{"compound": "KRbCu2Cl3Br3", "space_group": "Cm", "method": "PBE", "remark": "doubtful: it includes the strain energy of another functional's geometry", "energy of mixing from Rb2Cu2Cl3Br3 and K2Cu2Cl3Br3 in the Cm structure [meV/atom]": -3.418}